First-principles data

| Crystal | Space group | System | Method | Remark | Result |
|---|---|---|---|---|---|
| a-In–Ga–Zn–O with cation ratio In:Ga:Zn = 1:3:2 | - | O atom (bonded to 2 Ga and 1 Zn at 1.81 to 1.97 Å), pristine structure from quench run 6 | LAK on r2SCAN geometries | such values missed their lab check; a learned potential made the glass | ¹⁷O quadrupole coupling constant (C_Q) 5.62 MHz |
| amorphous Ga-Zn-O with Ga:Zn = 2:1 | - | Ga atom (bonded to 4 O; 3.76 Å from the defect) at interstitial H (charge +1; as a hydroxyl; nearest metals Ga at 2.3 Å, Ga at 2.4 Å, Ga at 2.6 Å, Zn at 2.6 Å and Zn at 3.0 Å) | r²SCAN | not checked against measurements; a learned potential made the glass; without the cell's charged background, about 0.2 eV higher per unit of positive charge; with the core hole its sign may differ | ΔE$_{B}$(Ga 1s, initial state) with respect to the pristine-film Ga average -0.24 eV; initial-state ΔBE(Ga 1s) vs. the same atom without the defect -0.07 eV |
| α-cristobalite SiO$_{2}$(101) slab terminated with Cl at an areal density of 4.9 nm⁻² | - | etch step (*O)3SiCl + HF(g) → (*O)2SiClF + *OH (HF breaking the Si-O back bond), 1.63 nm² supercell | HSE06-D3(BJ)//r2SCAN+rVV10 with a ωB97M-V cluster correction | r2SCAN+rVV10 missed its lab check on barriers | ΔE‡ relative to the adsorbed reactants 1.31 eV; E$_{TS}$ (relative to separated reactants) 1.11 eV; reverse activation energy 0.50 eV; overall barrier height (largest energy of any state relative to any preceding state) 1.31 eV |
| InAs | F-43m | under a constant hydrostatic pressure of 4 GPa, in shear on (111) along [11-2], other stresses relaxed, stress and strain counted from the hydrostatic state | r²SCAN | - | separation of the indium–arsenic neighbours most extended by the load when sheared to 17.5% strain 2.614 Å; separation of the indium–arsenic neighbours most extended by the load when sheared to 21% strain 2.619 Å; separation of the indium–arsenic neighbours most extended by the load when sheared to 24.5% strain 2.625 Å; separation of the indium–arsenic neighbours most extended by the load when sheared to 28% strain 2.631 Å; separation of the indium–arsenic neighbours most extended by the load when sheared to 31.5% strain 2.637 Å; separation of the indium–arsenic neighbours most extended by the load when sheared to 35% strain 2.644 Å |
| bare β-Si3N4(0001) | - | band of the antisymmetric C-H stretch of CH3 bonded to Si (the higher in wavenumber of 2 such; 2 modes per cell) at the reacting site after the step SiMe3(NMe2) → SiMe3* + NMe2*, 1.5 nm² cell | GGA-PBEsol | such values missed their lab check in r2SCAN+rVV10; the product may have lower forms | intensity-weighted mean harmonic frequency 3103 cm⁻¹ |
| amorphous Ga-Zn oxide (Ga:Zn = 1:2) | - | O atom (bonded to 4 Zn; 3.48 Å from the defect) at an O vacancy (charge +2; the missing O was bonded to 1 Ga and 3 Zn; nearest metals Ga at 2.1 Å, Zn at 2.3 Å, Zn at 2.4 Å, Zn at 2.5 Å and Zn at 3.2 Å) | LAK on r2SCAN geometries | such values missed their lab check; a learned potential made the glass | ¹⁷O quadrupole coupling constant (C_Q) 3.92 MHz |
| [Co(C$_{10}$H$_{8}$N$_{2}$)(H$_{2}$O)$_{4}$]2+ in water | - | octahedral, quartet, ligand bound by 2 ring N; ligand, in any protonation state: 2,2′-bipyridine | ωB97M-V/SMD//B3LYP-D4 with no outer waters | - | IAO-derived charge on the cobalt atom 1.40 e; intrinsic atomic orbital charge on the 2,2′-bipyridine ligand 0.24 e; mean IAO charge of the aqua ligands 0.09 e; max q$_{IAO}$(H) 0.434 e; spin population at the Co center 2.78 |
| tetragonal GaAlSb$_{2}$ | P$\bar{4}$m2, No. 115 | Sn$_\text{Sb}$ center, ordered phase of the alloy | r2SCAN+rVV10 with HSE06 band edges | this method missed its lab check | highest stable charge state 0.00 e; lowest stable charge state -1 e |
| HfZrO$_{4}$ | Pc, No. 7 | N$_\text{O}$-Sr$_\text{Hf}$ associate, polar orthorhombic phase, Hf and Zr in alternate (001) planes, charge 0, spin 1/2, on the O site with 2 Hf and 1 Zr at a mean 2.11 Å, about C1 symmetry, nucleus: N with 1 O at 1.38 Å, 1 Hf at 2.17 Å, 1 Zr at 2.19 Å and 1 Sr at 2.70 Å, part of the defect and with the most spin | HSE | - | site-projected net spin of p character (PAW sphere) 0.506 electrons |
| the transition state of the gas-phase ligand exchange SiF4 + BCl3 → SiClF3 + BCl2F | - | singlet path | ωB97X-D3(BJ) | - | B···F separation in the nascent bond 1.56 Å; B–F Mayer bond order (forming bond) 0.64 |
| beta-Ga$_{2}$O$_{3}$ | C2/m, No. 12 | Fe$_\text{Ga}$-Zn$_\text{Ga}$ associate, charge +2, spin 3, on the Ga site with 4 O at a mean 1.84 Å and the Ga site with 6 O at a mean 2.00 Å, about C1 symmetry, nucleus: O with 3 Ga at 1.86 to 2.02 Å, 6.53 Å from the atom with the most spin | HSE | the ground state is unsure | site-projected net spin of p character (PAW sphere) 0.196 electrons |
| bixbyite In$_{2}$O$_{3}$ | Ia$\bar{3}$, No. 206 | N$_\text{O}$-Si$_\text{In}$ associate, charge +4, C1 symmetry, local vibrational mode: the 3rd highest of 6 found about its light atoms | r²SCAN | the defect has a further local mode, which wasn't calculated | fraction of the mode's kinetic energy on one O atom 1.64 Å from the defect Si atom 0.42; proportion of the vibrational mode's kinetic energy localised on the silicon of the defect 0.35; fraction of the mode's kinetic energy on one O atom 1.65 Å from the defect Si atom 0.10; fraction of the mode's kinetic energy on one O atom 1.61 Å from the defect Si atom 0.09; tilt of the defect Si atom's oscillation direction away from ⟨111⟩ 24 deg |
| the reaction CH3CH2I* → CH3CHI* + H* on Ir(111) precovered with 1.9 (MeCp) per nm² | - | 1.61 nm² cell | harmonic transition-state theory on RPBE//rev-vdW-DF2 | the barrier may be too high, as the path starts above the reactants' lowest state; the reactant is unbound in this method, so this means little | 200 °C forward rate constant, log10(k/s⁻¹) -1.4; 300 °C forward rate constant, log10(k/s⁻¹) 1.0; 400 °C forward rate constant, log10(k/s⁻¹) 2.7 |
| the reaction Si2H6* → 2 SiH3* on Si-terminated TaSi2(10-12) precovered with 7.9 CH3O per nm² | - | 1.53 nm² cell | harmonic transition-state theory on optB88-vdW//rev-vdW-DF2 | the same calculation in rev-vdW-DF2 missed its lab check on clean surfaces' barriers; the layer has a lower arrangement that the search missed; the surface itself rearranges; counts from the reactant's rearranged layer; the top may be too high, as its layer is in a higher form than the reactant's; the search may have missed a lower arrangement of the layer; may include a further rebuilding of the surface; any barrier to entering the layer is left out | log₁₀ of the reaction probability per gas-surface collision at 300 °C, without blocking by the layer -20.9 |
| hydroxylated α-Al$_{2}$O$_{3}$(0001) surface with 15.3 nm⁻² of bridging OH | - | reaction O-H* + AlHMe2 → O-AlMe2* + H2 (first ligand exchange), 1.37 nm² surface cell | r2SCAN+rVV10 | - | ZPE correction to E$_{ads}$ (before reaction) 0.08 eV |
| amorphous In-Ga-Zn oxide (In:Ga:Zn = 1:4:1) | - | Ga atom (with a share of the trapped electrons; neighbours O at 1.85, 1.87 and 1.92 Å; nearest metal In at 2.67 Å; 1.46 Å from the defect) at an O vacancy holding one H (charge -1; as H on metal; the missing O was bonded to 1 In, 1 Ga and 1 Zn; nearest metals Ga at 1.5 Å, In at 1.8 Å, Zn at 2.3 Å, In at 3.4 Å and Ga at 3.6 Å) | r²SCAN | not checked against measurements; a learned potential made the glass; metals trap two of the electrons, and in HSE06 such forms are almost never as stable as charge +1; without the cell's charged background, about 0.2 eV higher per unit of positive charge; with the core hole its sign may differ | ΔE$_{B}$(Ga 1s, initial state) with respect to the pristine-film Ga average -0.30 eV; initial-state ΔBE(Ga 1s) vs. the same atom without the defect 0.23 eV |
| Ta(CH$_{3}$)$_{3}$Cl$_{2}$ + PH$_{3}$ → Ta(CH$_{3}$)$_{3}$(PH$_{2}$)Cl + HCl (gas-phase protonolysis) | - | - | ωB97X-D3(BJ) | - | ΔS of reaction at 1 bar and 298 K 3.9 J/(mol K); vibrational zero-point term in Δ$_{r}$H -3.8 kJ/mol |
| rhodium adatom on magnesium (0001) | - | - | transition-state theory on PBEsol with r2SCAN+rVV10's prefactor | the same calculation in r2SCAN+rVV10 missed its lab check on barriers | hopping rate per path in the easiest direction at 25 °C 1.7e+09 s⁻¹; hopping rate per path in the easiest direction at 100 °C 7.4e+09 s⁻¹; hopping rate per path in the easiest direction at 250 °C 4e+10 s⁻¹; hopping rate per path in the easiest direction at 400 °C 1e+11 s⁻¹ |
| SiHCl$_{2}$ on NiSi$_{2}$(111) with Si termination and an Cl precoverage of 8.7 per nm² | - | 1.15 nm² surface supercell | rev-vdW-DF2 | the surface itself rearranges; an adsorbed state may be short-lived | adsorbate net charge from Bader charge analysis 0.03 e; adsorbate-induced work function change 0.05 eV; highest harmonic vibrational frequency of the adsorbate 2199 cm⁻¹ |
| the reaction Ru(C2H5)Cp(CO)2* → Ru(cyclo[CCHCHCHCH])(C2H5)(CO)2* + H* on Ru(0001) precovered with 5.0 C2H5 per nm² | - | 1.59 nm² cell | harmonic transition-state theory on r2SCAN+rVV10//rev-vdW-DF2 | the same calculation in rev-vdW-DF2 missed its lab check on clean surfaces' barriers; the layer rearranges into a higher form than its reference, and a lower one may exist; the search may have missed a lower arrangement of the layer; any barrier to entering the layer is left out; may be too fast, as any rise to the separated fragments isn't counted | log₁₀ of the reaction probability per gas-surface collision at 300 °C, without blocking by the layer 0.0 |
| Si$_{0.5}$Ge$_{0.5}$(100)-(2×1):H with one H per dimer atom | - | surface Si atom (bonded to 3 Ge, and to Zr of the adsorbate; level with the adsorbate-free surface's top heavy atom) beside the adsorbed product of the step Si-H* + ZrCl4 → Si-ZrCl3* + HCl, surface coverage 0.82 nm⁻² | r2SCAN+rVV10 | one random arrangement of the alloy; the product may have lower forms | minimum Si–Ge bond length 2.40 Å; largest bonded Si–Ge distance 2.46 Å; length of the Si-Zr bond to the adsorbed species 2.67 Å |
| α-Ga$_{2}$O$_{3}$ (R-3c) with Ta/(Ta+Ga) = 6.25% (2.6×10²¹ cm⁻³) | - | without spin-orbit coupling, periodic arrangement of neutral dopant atoms, undoped bulk r2SCAN cell dimensions | TASK on r2SCAN geometries | not checked against measurements; dopant states pin the Fermi level, so the carrier count is an estimate | band centre of the minority-spin Ta d states in the conduction band above the VBM 7.85 eV; minimum energy of the minority-spin Ta d band within the conduction band, measured from the valence-band edge 7.29 eV; E$_{top}$(Ta d, minority spin, in CB) − E$_{VBM}$ 8.51 eV; occupancy of the minority-spin Ta d level in the conduction band 0.0 %; Ta weight of the minority-spin Ta d level in the CB 54 % |
| aqueous reaction with reactants H$_{2}$O$_{2}$ and Ti(OH)(OSiH$_{3}$)$_{3}$ and products Ti(OH)(OOH)(OSiH$_{3}$)$_{2}$ and SiH$_{3}$(OH) | - | in pure water, 1 M undissociated molecules, continuum solvation only | DLPNO-CCSD(T)/CBS//B3LYP-D4 plus ωB97M-V/SMD solvation | checked against only a few measurements | free energy of reaction ΔG$_{r}$ (T = 25 °C) 14.0 kJ/mol |
| intragranular diffusion of P in bulk Rh | - | - | r²SCAN | this method missed its lab check | energy barrier for migration of the pair formed by P on a Rh site and a Rh vacancy 0.74 eV; migration barrier of the P interstitial or interstitialcy 2.13 eV |